Ba24Sr11LuO36 (space group Pmmm, No. 47), spin-restricted; r2SCAN0; atomic volume: 19 Å^3/atom